Relaxed structures from a DFT study of the etch step *OH + *OH → *O + H2O(g) (H2O forming from OH and a neighbouring OH; once the site has reacted with 2 HCl) on bare anatase TiO2(001)

They can include metastable forms and reference structures, such as a clean host or a free molecule. Learned potentials proposed many of the starting structures, and made any amorphous part.

A slab (ClHO72Ti36), relaxed in r2SCAN+rVV10 with the first 54 atoms held:
110
Lattice="11.3252 0 0 0 11.3252 0 0 0 22.5" pbc="T T F"
O 3.769 2.027 6
O 7.544 2.027 6
O 11.319 2.027 6
O 3.769 5.802 6
O 7.544 5.802 6
O 11.319 5.802 6
O 3.769 9.577 6
O 7.544 9.577 6
O 11.319 9.577 6
Ti 3.769 3.681 6.552
Ti 7.544 3.681 6.552
Ti 11.319 3.681 6.552
Ti 3.769 7.456 6.552
Ti 7.544 7.456 6.552
Ti 11.319 7.456 6.552
Ti 3.769 11.231 6.552
Ti 7.544 11.231 6.552
Ti 11.319 11.231 6.552
O 1.882 0.134 6.915
O 5.657 0.134 6.915
O 9.432 0.134 6.915
O 1.882 3.909 6.915
O 5.657 3.909 6.915
O 9.432 3.909 6.915
O 1.882 7.684 6.915
O 5.657 7.684 6.915
O 9.432 7.684 6.915
O 3.769 3.637 8.476
O 7.544 3.637 8.476
O 11.319 3.637 8.476
O 3.769 7.412 8.476
O 7.544 7.412 8.476
O 11.319 7.412 8.476
O 3.769 11.187 8.476
O 7.544 11.187 8.476
O 11.319 11.187 8.476
Ti 1.881 3.761 8.87
Ti 5.657 3.761 8.87
Ti 9.432 3.761 8.87
Ti 1.881 7.536 8.87
Ti 5.657 7.536 8.87
Ti 9.432 7.536 8.87
Ti 1.881 11.311 8.87
Ti 5.657 11.311 8.87
Ti 9.432 11.311 8.87
O 1.881 1.839 9.29
O 5.657 1.839 9.29
O 9.432 1.839 9.29
O 1.881 5.614 9.29
O 5.657 5.614 9.29
O 9.432 5.614 9.29
O 1.881 9.389 9.29
O 5.657 9.389 9.29
O 9.432 9.389 9.29
O 1.933 7.503 10.85
O 9.385 7.503 10.85
O 1.893 3.729 10.856
O 5.659 3.718 10.859
O 9.425 3.729 10.855
O 5.659 7.507 10.862
O 1.811 11.285 10.872
O 5.659 11.282 10.863
O 9.506 11.285 10.872
Ti 1.921 5.637 11.24
Ti 9.396 5.639 11.24
Ti 1.846 1.854 11.281
Ti 5.659 1.873 11.295
Ti 9.472 1.857 11.282
Ti 5.659 5.653 11.265
Ti 1.839 9.408 11.288
Ti 5.659 9.43 11.295
Ti 9.48 9.411 11.288
O 11.321 5.645 11.589
O 3.751 1.756 11.693
O 7.567 1.756 11.693
O 11.321 1.94 11.701
O 3.787 5.519 11.653
O 7.53 5.519 11.654
O 11.321 9.238 11.67
O 3.759 9.333 11.682
O 7.558 9.333 11.682
O 1.89 5.732 13.184
O 9.427 5.732 13.185
O 5.659 5.758 13.231
O 1.841 9.475 13.244
O 5.659 9.519 13.247
O 9.476 9.476 13.244
O 1.832 1.956 13.277
O 5.659 1.975 13.25
O 9.486 1.955 13.278
Ti 11.321 5.724 13.469
Ti 3.757 1.757 13.603
Ti 7.561 1.758 13.603
Ti 3.778 5.541 13.587
Ti 7.539 5.541 13.587
Ti 3.752 9.301 13.591
Ti 7.565 9.301 13.591
Ti 11.322 2.327 13.704
Ti 11.321 9.074 13.75
O 3.75 0.092 14.117
O 7.568 0.093 14.118
O 3.758 3.884 14.13
O 7.558 3.883 14.13
O 3.759 7.63 14.116
O 7.559 7.63 14.115
O 11.322 4.012 14.161
O 11.321 7.361 14.257
O 11.32 9.913 15.3
H 11.322 10.846 15.586
Cl 0.002 1.517 15.832

A slab (ClHO72Ti36), relaxed in r2SCAN+rVV10 with the first 54 atoms held:
110
Lattice="11.3252 0 0 0 11.3252 0 0 0 22.5" pbc="T T F"
O 3.769 2.027 6
O 7.544 2.027 6
O 11.319 2.027 6
O 3.769 5.802 6
O 7.544 5.802 6
O 11.319 5.802 6
O 3.769 9.577 6
O 7.544 9.577 6
O 11.319 9.577 6
Ti 3.769 3.681 6.552
Ti 7.544 3.681 6.552
Ti 11.319 3.681 6.552
Ti 3.769 7.456 6.552
Ti 7.544 7.456 6.552
Ti 11.319 7.456 6.552
Ti 3.769 11.231 6.552
Ti 7.544 11.231 6.552
Ti 11.319 11.231 6.552
O 1.882 0.134 6.915
O 5.657 0.134 6.915
O 9.432 0.134 6.915
O 1.882 3.909 6.915
O 5.657 3.909 6.915
O 9.432 3.909 6.915
O 1.882 7.684 6.915
O 5.657 7.684 6.915
O 9.432 7.684 6.915
O 3.769 3.637 8.476
O 7.544 3.637 8.476
O 11.319 3.637 8.476
O 3.769 7.412 8.476
O 7.544 7.412 8.476
O 11.319 7.412 8.476
O 3.769 11.187 8.476
O 7.544 11.187 8.476
O 11.319 11.187 8.476
Ti 1.881 3.761 8.87
Ti 5.657 3.761 8.87
Ti 9.432 3.761 8.87
Ti 1.881 7.536 8.87
Ti 5.657 7.536 8.87
Ti 9.432 7.536 8.87
Ti 1.881 11.311 8.87
Ti 5.657 11.311 8.87
Ti 9.432 11.311 8.87
O 1.881 1.839 9.29
O 5.657 1.839 9.29
O 9.432 1.839 9.29
O 1.881 5.614 9.29
O 5.657 5.614 9.29
O 9.432 5.614 9.29
O 1.881 9.389 9.29
O 5.657 9.389 9.29
O 9.432 9.389 9.29
O 1.905 3.73 10.851
O 5.66 3.722 10.859
O 9.414 3.729 10.851
O 1.921 7.503 10.852
O 5.66 7.513 10.861
O 9.398 7.503 10.852
O 1.811 11.277 10.872
O 5.659 11.273 10.861
O 9.508 11.277 10.871
Ti 1.922 5.634 11.242
Ti 9.397 5.635 11.243
Ti 1.844 1.861 11.289
Ti 5.659 1.873 11.29
Ti 9.474 1.863 11.289
Ti 5.66 5.653 11.266
Ti 1.843 9.414 11.281
Ti 5.66 9.429 11.299
Ti 9.476 9.416 11.281
O 11.322 5.571 11.597
O 3.763 1.735 11.68
O 7.556 1.735 11.68
O 11.321 1.902 11.702
O 3.788 5.524 11.655
O 7.531 5.524 11.656
O 11.322 9.213 11.677
O 3.749 9.337 11.695
O 7.57 9.337 11.695
O 1.867 2.035 13.242
O 5.659 1.999 13.246
O 9.451 2.036 13.242
O 1.89 5.75 13.186
O 9.428 5.749 13.186
O 5.659 5.804 13.229
O 5.659 9.536 13.249
O 1.812 9.527 13.268
O 9.506 9.528 13.268
Ti 11.322 5.67 13.476
Ti 3.758 1.776 13.589
Ti 7.56 1.776 13.59
Ti 3.78 5.566 13.59
Ti 7.538 5.565 13.59
Ti 3.751 9.34 13.603
Ti 7.567 9.34 13.603
Ti 11.322 2.323 13.728
Ti 11.322 9.07 13.712
O 3.743 0.109 14.118
O 7.575 0.109 14.118
O 3.778 3.917 14.133
O 7.54 3.916 14.133
O 3.744 7.675 14.131
O 7.574 7.675 14.131
O 11.322 7.397 14.173
O 11.322 4.045 14.257
O 11.322 1.445 15.246
H 11.323 0.509 15.536
Cl 11.323 9.873 15.857

A slab (Cl2H2O72Ti36), relaxed in r2SCAN+rVV10 with the first 54 atoms held:
112
Lattice="11.3252 0 0 0 11.3252 0 0 0 22.5" pbc="T T F"
O 3.769 2.027 6
O 7.544 2.027 6
O 11.319 2.027 6
O 3.769 5.802 6
O 7.544 5.802 6
O 11.319 5.802 6
O 3.769 9.577 6
O 7.544 9.577 6
O 11.319 9.577 6
Ti 3.769 3.681 6.552
Ti 7.544 3.681 6.552
Ti 11.319 3.681 6.552
Ti 3.769 7.456 6.552
Ti 7.544 7.456 6.552
Ti 11.319 7.456 6.552
Ti 3.769 11.231 6.552
Ti 7.544 11.231 6.552
Ti 11.319 11.231 6.552
O 1.882 0.134 6.915
O 5.657 0.134 6.915
O 9.432 0.134 6.915
O 1.882 3.909 6.915
O 5.657 3.909 6.915
O 9.432 3.909 6.915
O 1.882 7.684 6.915
O 5.657 7.684 6.915
O 9.432 7.684 6.915
O 3.769 3.637 8.476
O 7.544 3.637 8.476
O 11.319 3.637 8.476
O 3.769 7.412 8.476
O 7.544 7.412 8.476
O 11.319 7.412 8.476
O 3.769 11.187 8.476
O 7.544 11.187 8.476
O 11.319 11.187 8.476
Ti 1.881 3.761 8.87
Ti 5.657 3.761 8.87
Ti 9.432 3.761 8.87
Ti 1.881 7.536 8.87
Ti 5.657 7.536 8.87
Ti 9.432 7.536 8.87
Ti 1.881 11.311 8.87
Ti 5.657 11.311 8.87
Ti 9.432 11.311 8.87
O 1.881 1.839 9.29
O 5.657 1.839 9.29
O 9.432 1.839 9.29
O 1.881 5.614 9.29
O 5.657 5.614 9.29
O 9.432 5.614 9.29
O 1.881 9.389 9.29
O 5.657 9.389 9.29
O 9.432 9.389 9.29
O 9.403 3.737 10.839
O 1.914 3.73 10.851
O 5.652 3.719 10.859
O 1.922 7.504 10.854
O 5.649 7.507 10.861
O 9.396 7.498 10.85
O 1.831 11.284 10.867
O 5.662 11.278 10.864
O 9.478 11.284 10.885
Ti 1.921 5.636 11.24
Ti 9.387 5.633 11.239
Ti 1.838 1.862 11.27
Ti 5.659 1.872 11.293
Ti 9.481 1.874 11.272
Ti 5.653 5.651 11.263
Ti 1.823 9.414 11.285
Ti 5.654 9.429 11.295
Ti 9.491 9.402 11.292
O 11.316 5.607 11.586
O -0.001 9.27 11.647
O 3.756 1.758 11.699
O 7.562 1.777 11.683
O -0.001 1.952 11.651
O 3.782 5.524 11.651
O 7.524 5.527 11.656
O 3.759 9.327 11.7
O 7.551 9.307 11.69
O 1.887 5.695 13.187
O 5.647 5.738 13.227
O 9.424 5.675 13.192
O 1.824 1.912 13.271
O 5.664 1.953 13.257
O 9.476 2.107 13.255
O 9.463 9.369 13.267
O 1.836 9.511 13.271
O 5.665 9.521 13.267
Ti 11.312 5.739 13.45
Ti 3.769 1.744 13.604
Ti 7.573 1.797 13.588
Ti 3.771 5.524 13.585
Ti 7.527 5.531 13.591
Ti 7.56 9.248 13.589
Ti 3.762 9.298 13.601
O 10.996 0.029 13.703
Ti 0.003 1.903 13.747
Ti 0.032 9.24 13.806
H 10.032 11.292 13.843
O 0.013 7.432 14.022
O 3.762 0.081 14.121
O 7.689 0.118 14.081
O 3.748 3.863 14.129
O 3.75 7.622 14.109
O 7.532 7.576 14.119
O 7.523 3.878 14.156
O 0.02 3.994 14.283
H 0.323 3.887 15.198
Cl 0.204 1.782 16.032
Cl 0.075 9.57 16.025

A slab (Cl2H2O72Ti36), relaxed in r2SCAN+rVV10 with the first 54 atoms held:
112
Lattice="11.3252 0 0 0 11.3252 0 0 0 22.5" pbc="T T F"
O 3.769 2.027 6
O 7.544 2.027 6
O 11.319 2.027 6
O 3.769 5.802 6
O 7.544 5.802 6
O 11.319 5.802 6
O 3.769 9.577 6
O 7.544 9.577 6
O 11.319 9.577 6
Ti 3.769 3.681 6.552
Ti 7.544 3.681 6.552
Ti 11.319 3.681 6.552
Ti 3.769 7.456 6.552
Ti 7.544 7.456 6.552
Ti 11.319 7.456 6.552
Ti 3.769 11.231 6.552
Ti 7.544 11.231 6.552
Ti 11.319 11.231 6.552
O 1.882 0.134 6.915
O 5.657 0.134 6.915
O 9.432 0.134 6.915
O 1.882 3.909 6.915
O 5.657 3.909 6.915
O 9.432 3.909 6.915
O 1.882 7.684 6.915
O 5.657 7.684 6.915
O 9.432 7.684 6.915
O 3.769 3.637 8.476
O 7.544 3.637 8.476
O 11.319 3.637 8.476
O 3.769 7.412 8.476
O 7.544 7.412 8.476
O 11.319 7.412 8.476
O 3.769 11.187 8.476
O 7.544 11.187 8.476
O 11.319 11.187 8.476
Ti 1.881 3.761 8.87
Ti 5.657 3.761 8.87
Ti 9.432 3.761 8.87
Ti 1.881 7.536 8.87
Ti 5.657 7.536 8.87
Ti 9.432 7.536 8.87
Ti 1.881 11.311 8.87
Ti 5.657 11.311 8.87
Ti 9.432 11.311 8.87
O 1.881 1.839 9.29
O 5.657 1.839 9.29
O 9.432 1.839 9.29
O 1.881 5.614 9.29
O 5.657 5.614 9.29
O 9.432 5.614 9.29
O 1.881 9.389 9.29
O 5.657 9.389 9.29
O 9.432 9.389 9.29
O 1.884 3.727 10.849
O 9.435 3.728 10.848
O 5.659 3.72 10.857
O 1.908 7.504 10.855
O 5.661 7.507 10.859
O 9.412 7.503 10.855
O 1.854 11.284 10.872
O 5.656 11.278 10.864
O 9.465 11.284 10.871
Ti 1.932 5.637 11.239
Ti 9.391 5.638 11.241
Ti 1.857 1.864 11.282
Ti 5.658 1.873 11.291
Ti 9.456 1.865 11.282
Ti 5.661 5.652 11.262
Ti 1.841 9.415 11.29
Ti 5.66 9.43 11.295
Ti 9.479 9.417 11.29
O 3.787 5.521 11.649
O 11.324 5.601 11.586
O 3.757 1.759 11.689
O 7.556 1.756 11.684
O 11.321 1.853 11.707
O 7.534 5.52 11.65
O 3.765 9.318 11.693
O 7.554 9.319 11.692
O 11.323 9.318 11.667
O 5.659 1.98 13.249
O 9.457 2.059 13.245
O 1.893 5.694 13.187
O 9.429 5.701 13.19
O 5.661 5.765 13.219
O 1.851 2.057 13.261
O 1.852 9.445 13.259
O 9.467 9.445 13.258
O 5.659 9.524 13.26
Ti 0.001 5.735 13.44
Ti 3.762 1.774 13.603
Ti 7.558 1.772 13.602
Ti 3.786 5.543 13.592
Ti 7.537 5.546 13.592
Ti 3.761 9.289 13.599
Ti 7.559 9.29 13.6
Ti 11.321 1.931 13.709
Ti 11.323 9.229 13.751
O -0.001 0.061 13.943
O 0 7.442 13.995
O 3.73 0.108 14.107
O 7.589 0.107 14.105
O 3.768 7.617 14.123
O 7.551 7.618 14.124
O 3.787 3.896 14.152
O 7.538 3.9 14.155
O 0 3.991 14.259
H 11.26 11.304 14.92
H 11.145 3.87 15.208
Cl 11.297 9.471 16.047
Cl 11.144 1.914 16.094

A slab (Cl2H2O72Ti36), relaxed in r2SCAN+rVV10 with the first 54 atoms held:
112
Lattice="11.3252 0 0 0 11.3252 0 0 0 22.5" pbc="T T F"
O 3.769 2.027 6
O 7.544 2.027 6
O 11.319 2.027 6
O 3.769 5.802 6
O 7.544 5.802 6
O 11.319 5.802 6
O 3.769 9.577 6
O 7.544 9.577 6
O 11.319 9.577 6
Ti 3.769 3.681 6.552
Ti 7.544 3.681 6.552
Ti 11.319 3.681 6.552
Ti 3.769 7.456 6.552
Ti 7.544 7.456 6.552
Ti 11.319 7.456 6.552
Ti 3.769 11.231 6.552
Ti 7.544 11.231 6.552
Ti 11.319 11.231 6.552
O 1.882 0.134 6.915
O 5.657 0.134 6.915
O 9.432 0.134 6.915
O 1.882 3.909 6.915
O 5.657 3.909 6.915
O 9.432 3.909 6.915
O 1.882 7.684 6.915
O 5.657 7.684 6.915
O 9.432 7.684 6.915
O 3.769 3.637 8.476
O 7.544 3.637 8.476
O 11.319 3.637 8.476
O 3.769 7.412 8.476
O 7.544 7.412 8.476
O 11.319 7.412 8.476
O 3.769 11.187 8.476
O 7.544 11.187 8.476
O 11.319 11.187 8.476
Ti 1.881 3.761 8.87
Ti 5.657 3.761 8.87
Ti 9.432 3.761 8.87
Ti 1.881 7.536 8.87
Ti 5.657 7.536 8.87
Ti 9.432 7.536 8.87
Ti 1.881 11.311 8.87
Ti 5.657 11.311 8.87
Ti 9.432 11.311 8.87
O 1.881 1.839 9.29
O 5.657 1.839 9.29
O 9.432 1.839 9.29
O 1.881 5.614 9.29
O 5.657 5.614 9.29
O 9.432 5.614 9.29
O 1.881 9.389 9.29
O 5.657 9.389 9.29
O 9.432 9.389 9.29
O 9.419 3.726 10.843
O 1.938 11.282 10.843
O 9.386 11.288 10.848
O 1.895 3.721 10.859
O 5.668 3.731 10.857
O 1.846 7.509 10.873
O 5.661 7.5 10.864
O 9.472 7.506 10.877
O 5.676 11.273 10.861
Ti 1.943 1.849 11.237
Ti 9.396 1.866 11.23
Ti 5.674 1.876 11.264
Ti 1.82 5.634 11.288
Ti 9.481 5.635 11.281
Ti 5.656 5.652 11.292
Ti 1.846 9.414 11.282
Ti 5.665 9.422 11.294
Ti 9.481 9.421 11.282
O 3.798 1.759 11.65
O 11.32 1.759 11.592
O 11.312 5.533 11.644
O 11.324 9.493 11.637
O 7.549 1.769 11.67
O 3.759 5.539 11.689
O 7.552 5.544 11.7
O 3.772 9.302 11.69
O 7.557 9.294 11.69
O 1.895 1.9 13.187
O 5.663 2.006 13.226
O 9.459 2.073 13.21
O 1.858 9.574 13.249
O 9.468 5.596 13.27
O 1.842 5.685 13.26
O 5.648 5.728 13.261
O 5.669 9.532 13.263
O 9.464 9.587 13.252
Ti 11.309 1.897 13.439
Ti 3.792 1.764 13.59
Ti 7.541 1.818 13.607
Ti 3.746 5.528 13.589
Ti 7.545 5.522 13.606
Ti 3.762 9.304 13.592
Ti 7.567 9.3 13.591
O 11.292 7.592 13.654
Ti -0.001 9.356 13.727
Ti 11.288 5.8 13.771
O 3.788 0.117 14.143
O 7.576 0.171 14.141
O 0.245 3.651 14.12
O 3.695 3.845 14.139
O 3.742 7.631 14.095
O 7.592 7.627 14.091
O 7.523 3.859 14.168
O 11.294 0.226 14.267
H 1.192 3.707 14.337
H 0.079 0.067 15.221
Cl 11.289 5.835 16.02
Cl 0.081 9.337 16.029

A slab (Cl2H2O72Ti36), relaxed in r2SCAN+rVV10 with the first 54 atoms held:
112
Lattice="11.3252 0 0 0 11.3252 0 0 0 22.5" pbc="T T F"
O 3.769 2.027 6
O 7.544 2.027 6
O 11.319 2.027 6
O 3.769 5.802 6
O 7.544 5.802 6
O 11.319 5.802 6
O 3.769 9.577 6
O 7.544 9.577 6
O 11.319 9.577 6
Ti 3.769 3.681 6.552
Ti 7.544 3.681 6.552
Ti 11.319 3.681 6.552
Ti 3.769 7.456 6.552
Ti 7.544 7.456 6.552
Ti 11.319 7.456 6.552
Ti 3.769 11.231 6.552
Ti 7.544 11.231 6.552
Ti 11.319 11.231 6.552
O 1.882 0.134 6.915
O 5.657 0.134 6.915
O 9.432 0.134 6.915
O 1.882 3.909 6.915
O 5.657 3.909 6.915
O 9.432 3.909 6.915
O 1.882 7.684 6.915
O 5.657 7.684 6.915
O 9.432 7.684 6.915
O 3.769 3.637 8.476
O 7.544 3.637 8.476
O 11.319 3.637 8.476
O 3.769 7.412 8.476
O 7.544 7.412 8.476
O 11.319 7.412 8.476
O 3.769 11.187 8.476
O 7.544 11.187 8.476
O 11.319 11.187 8.476
Ti 1.881 3.761 8.87
Ti 5.657 3.761 8.87
Ti 9.432 3.761 8.87
Ti 1.881 7.536 8.87
Ti 5.657 7.536 8.87
Ti 9.432 7.536 8.87
Ti 1.881 11.311 8.87
Ti 5.657 11.311 8.87
Ti 9.432 11.311 8.87
O 1.881 1.839 9.29
O 5.657 1.839 9.29
O 9.432 1.839 9.29
O 1.881 5.614 9.29
O 5.657 5.614 9.29
O 9.432 5.614 9.29
O 1.881 9.389 9.29
O 5.657 9.389 9.29
O 9.432 9.389 9.29
O 9.483 3.736 10.831
O 1.927 11.269 10.837
O 1.872 3.719 10.881
O 5.645 3.729 10.85
O 1.887 7.525 10.864
O 5.647 7.496 10.864
O 9.425 7.507 10.868
O 5.693 11.274 10.871
O 9.383 11.283 10.861
Ti 1.951 1.847 11.244
Ti 9.379 1.867 11.241
Ti 5.721 1.865 11.292
Ti 1.821 5.644 11.284
Ti 5.646 5.631 11.281
Ti 9.493 5.625 11.272
Ti 1.916 9.415 11.27
Ti 5.702 9.414 11.291
Ti 9.326 9.409 11.266
O 0.018 1.725 11.595
O 0 5.646 11.643
O 11.298 9.418 11.638
O 3.793 1.745 11.665
O 7.571 1.832 11.672
O 3.743 5.541 11.683
O 7.556 5.507 11.671
O 3.78 9.329 11.711
O 7.528 9.283 11.667
O 1.885 1.752 13.231
O 5.659 2.07 13.221
O 9.526 2.236 13.169
O 9.497 5.609 13.249
O 5.632 5.683 13.235
O 1.838 5.799 13.262
O 5.714 9.468 13.28
O 9.357 9.547 13.262
O 1.849 9.637 13.256
Ti 11.322 1.896 13.428
Ti 11.297 9.444 13.475
Ti 3.821 1.74 13.592
Ti 3.736 5.538 13.582
Ti 7.552 5.573 13.575
Ti 3.802 9.338 13.62
Ti 7.58 2.247 13.73
Ti 11.295 5.886 13.797
Ti 7.538 9.081 13.813
O 11.27 7.721 13.916
O 0.337 3.698 13.967
O 3.857 0.078 14.135
O 3.617 3.85 14.094
O 7.593 7.374 14.107
O 3.744 7.668 14.114
O 11.023 0.087 14.244
H 1.292 3.748 14.154
O 7.544 4.03 14.426
H 10.099 0.102 14.563
O 7.809 1.025 14.786
Cl 7.517 9.701 15.939
Cl 11.275 5.706 16.032

A slab (Cl2H2O72Ti36), relaxed in r2SCAN+rVV10 with the first 54 atoms held:
112
Lattice="11.3252 0 0 0 11.3252 0 0 0 22.5" pbc="T T F"
O 3.769 2.027 6
O 7.544 2.027 6
O 11.319 2.027 6
O 3.769 5.802 6
O 7.544 5.802 6
O 11.319 5.802 6
O 3.769 9.577 6
O 7.544 9.577 6
O 11.319 9.577 6
Ti 3.769 3.681 6.552
Ti 7.544 3.681 6.552
Ti 11.319 3.681 6.552
Ti 3.769 7.456 6.552
Ti 7.544 7.456 6.552
Ti 11.319 7.456 6.552
Ti 3.769 11.231 6.552
Ti 7.544 11.231 6.552
Ti 11.319 11.231 6.552
O 1.882 0.134 6.915
O 5.657 0.134 6.915
O 9.432 0.134 6.915
O 1.882 3.909 6.915
O 5.657 3.909 6.915
O 9.432 3.909 6.915
O 1.882 7.684 6.915
O 5.657 7.684 6.915
O 9.432 7.684 6.915
O 3.769 3.637 8.476
O 7.544 3.637 8.476
O 11.319 3.637 8.476
O 3.769 7.412 8.476
O 7.544 7.412 8.476
O 11.319 7.412 8.476
O 3.769 11.187 8.476
O 7.544 11.187 8.476
O 11.319 11.187 8.476
Ti 1.881 3.761 8.87
Ti 5.657 3.761 8.87
Ti 9.432 3.761 8.87
Ti 1.881 7.536 8.87
Ti 5.657 7.536 8.87
Ti 9.432 7.536 8.87
Ti 1.881 11.311 8.87
Ti 5.657 11.311 8.87
Ti 9.432 11.311 8.87
O 1.881 1.839 9.29
O 5.657 1.839 9.29
O 9.432 1.839 9.29
O 1.881 5.614 9.29
O 5.657 5.614 9.29
O 9.432 5.614 9.29
O 1.881 9.389 9.29
O 5.657 9.389 9.29
O 9.432 9.389 9.29
O 9.457 3.747 10.794
O 1.886 3.725 10.861
O 5.654 3.722 10.851
O 1.877 7.513 10.866
O 5.682 7.5 10.866
O 9.413 7.502 10.875
O 1.885 11.272 10.864
O 5.692 11.271 10.88
O 9.415 11.285 10.88
Ti 9.392 1.876 11.234
Ti 1.922 5.641 11.237
Ti 9.401 5.631 11.222
Ti 1.922 1.84 11.256
Ti 5.711 1.851 11.301
Ti 5.657 5.633 11.251
Ti 1.811 9.414 11.324
Ti 5.724 9.412 11.327
Ti 9.42 9.424 11.325
O 0.005 1.787 11.601
O 7.548 5.509 11.648
O 3.774 5.552 11.646
O 11.321 5.618 11.599
O 3.781 1.744 11.671
O 7.575 1.824 11.677
O 3.765 9.317 11.732
O 7.561 9.324 11.739
O 11.289 9.379 11.724
O 9.52 2.494 13.1
O 1.857 1.941 13.245
O 5.663 2.036 13.239
O 9.465 5.483 13.206
O 1.872 5.686 13.197
O 5.652 5.666 13.206
O 5.699 9.397 13.298
O 9.413 9.424 13.348
O 1.823 9.499 13.298
Ti 11.276 2.029 13.454
Ti 11.304 5.701 13.457
Ti 3.803 1.743 13.588
Ti 3.773 5.549 13.591
Ti 7.535 5.539 13.588
Ti 3.771 9.265 13.603
Ti 7.603 2.242 13.69
Ti 7.553 9.03 13.825
Ti 11.298 9.217 13.822
O 11.272 7.426 13.973
O 3.796 0.073 14.069
O 10.86 0.379 14.137
O 3.739 7.567 14.104
O 3.679 3.893 14.169
O 7.621 7.313 14.157
O 0.276 3.871 14.304
H 9.925 0.345 14.454
H 1.233 3.856 14.49
O 7.512 4.008 14.457
O 8.022 0.956 14.624
Cl 7.387 9.724 15.918
Cl 0.154 9.543 16.026

A slab (Cl2O71Ti36), relaxed in r2SCAN+rVV10 with the first 54 atoms held:
109
Lattice="11.3252 0 0 0 11.3252 0 0 0 22.5" pbc="T T F"
O 3.769 2.027 6
O 7.544 2.027 6
O 11.319 2.027 6
O 3.769 5.802 6
O 7.544 5.802 6
O 11.319 5.802 6
O 3.769 9.577 6
O 7.544 9.577 6
O 11.319 9.577 6
Ti 3.769 3.681 6.552
Ti 7.544 3.681 6.552
Ti 11.319 3.681 6.552
Ti 3.769 7.456 6.552
Ti 7.544 7.456 6.552
Ti 11.319 7.456 6.552
Ti 3.769 11.231 6.552
Ti 7.544 11.231 6.552
Ti 11.319 11.231 6.552
O 1.882 0.134 6.915
O 5.657 0.134 6.915
O 9.432 0.134 6.915
O 1.882 3.909 6.915
O 5.657 3.909 6.915
O 9.432 3.909 6.915
O 1.882 7.684 6.915
O 5.657 7.684 6.915
O 9.432 7.684 6.915
O 3.769 3.637 8.476
O 7.544 3.637 8.476
O 11.319 3.637 8.476
O 3.769 7.412 8.476
O 7.544 7.412 8.476
O 11.319 7.412 8.476
O 3.769 11.187 8.476
O 7.544 11.187 8.476
O 11.319 11.187 8.476
Ti 1.882 3.761 8.87
Ti 5.657 3.761 8.87
Ti 9.432 3.761 8.87
Ti 1.882 7.536 8.87
Ti 5.657 7.536 8.87
Ti 9.432 7.536 8.87
Ti 1.882 11.311 8.87
Ti 5.657 11.311 8.87
Ti 9.432 11.311 8.87
O 1.882 1.839 9.29
O 5.657 1.839 9.29
O 9.432 1.839 9.29
O 1.882 5.614 9.29
O 5.657 5.614 9.29
O 9.432 5.614 9.29
O 1.882 9.389 9.29
O 5.657 9.389 9.29
O 9.432 9.389 9.29
O 1.859 3.731 10.848
O 9.457 3.731 10.848
O 5.658 3.727 10.855
O 1.899 7.504 10.864
O 5.659 7.503 10.862
O 9.417 7.503 10.864
O 1.903 11.28 10.861
O 5.658 11.274 10.865
O 9.413 11.28 10.861
Ti 1.897 1.859 11.255
Ti 5.658 1.874 11.277
Ti 9.419 1.861 11.256
Ti 1.898 5.635 11.256
Ti 9.418 5.636 11.256
Ti 5.658 5.654 11.273
Ti 1.828 9.413 11.295
Ti 5.659 9.427 11.301
Ti 9.489 9.414 11.295
O 11.32 1.765 11.62
O 11.321 5.653 11.63
O 3.769 1.77 11.664
O 7.547 1.769 11.664
O 3.772 5.526 11.667
O 7.544 5.526 11.667
O 3.765 9.306 11.702
O 7.55 9.306 11.702
O 11.321 9.381 11.651
O 1.862 2.047 13.214
O 5.658 1.988 13.229
O 9.454 2.047 13.214
O 1.869 5.633 13.226
O 9.447 5.633 13.226
O 5.658 5.754 13.231
O 1.847 9.505 13.27
O 5.658 9.523 13.274
O 9.469 9.506 13.27
Ti 11.321 1.744 13.521
Ti 11.321 5.864 13.523
Ti 3.768 1.789 13.594
Ti 7.548 1.789 13.594
Ti 3.775 5.528 13.597
Ti 7.541 5.528 13.597
Ti 3.755 9.288 13.599
Ti 7.561 9.288 13.599
Ti 11.321 9.468 13.827
O 11.321 7.534 13.926
O 11.321 0.092 13.966
O 3.742 0.134 14.117
O 7.574 0.134 14.117
O 3.744 7.611 14.109
O 7.572 7.611 14.109
O 3.793 3.874 14.156
O 7.523 3.874 14.156
Cl 11.321 3.827 14.961
Cl 11.32 9.448 16.083
